DFT results

## CsRbNbI6 [C2]
r²SCAN+rVV10 results
magnetic moment: 0.11 μB/atom

## Sc5MnCo6 [Immm]
r²SCAN results
magnetic moment: 0.47 μB/atom